DFT results

* Ni2Al3 (#164), Fe dissolved, Δμi ≤ 0 and vacancy E_f ≥ 0 as the only bounds on the rich limits, no limits from other compounds: PBEsol on r2SCAN geometries (remark: the same calculation in r2SCAN missed its lab check) activation energy for Al-vacancy-mediated diffusion at equilibrium under Ni-rich conditions, referenced to the most stable site 2.98 eV, Al-rich equilibrium activation enthalpy of diffusion via V_Al, with its most stable site as the zero of energy 6.35 eV
* PtAl2 (Fm-3m), dissolved Bi, rich limits set by the pure elements or spontaneous vacancies, ignoring other compounds: r2SCAN (remark: this method missed its lab check) activation energy for Al-vacancy-mediated diffusion at equilibrium under Pt-rich conditions, referenced to the most stable site 1.55 eV, Al-rich equilibrium activation enthalpy of diffusion via V_Al, with its most stable site as the zero of energy 4.56 eV
* NiAl (#221), Sb dissolved, Δμi ≤ 0 and vacancy E_f ≥ 0 as the only bounds on the rich limits, no limits from other compounds: RPBE on r2SCAN geometries (remark: the same calculation in r2SCAN missed its lab check; this route is in doubt) activation energy for Al-vacancy-mediated diffusion at equilibrium under Ni-rich conditions, referenced to the most stable site 2.18 eV, Al-rich equilibrium activation enthalpy of diffusion via V_Al, with its most stable site as the zero of energy 3.22 eV
* RhAl (#221), V dissolved, Δμi ≤ 0 and vacancy E_f ≥ 0 as the only bounds on the rich limits, no limits from other compounds: RPBE on r2SCAN geometries (remark: the same calculation in r2SCAN missed its lab check) activation energy for Al-vacancy-mediated diffusion at equilibrium under Rh-rich conditions, referenced to the most stable site 2.54 eV, Al-rich equilibrium activation enthalpy of diffusion via V_Al, with its most stable site as the zero of energy 5.45 eV